DFT results

compound, symmetry, case, method, DOS within ~0.4 eV of E_F [states/eV per atom], spin polarisation near the Fermi level [%], total spin magnetic moment of the cell [μ_B], max. atomic spin moment m_s [μ_B]
Co7Fe, "P4/mmm, no. 123", "substitutional gold impurity at the cobalt site (site 2 of 4), 3.57% Au", DFT (PBEsol), 1.151, -53.36, 53.18, 2.540